| Compound | Space group | System | Method | Nearest F–Cu separation [Å] | Distance of the fluorine atom from its nominal lattice position [Å] |
|---|---|---|---|---|---|
| Cu | Fm-3m, cubic | Co-F complex formed by replacing two Cu atoms with one Co and one F, 2.09 Å pair in a 108-site cell, parent sites 2.53 Å apart, 4 host atoms common to both first shells | r²SCAN | 2.31 | 0.47 |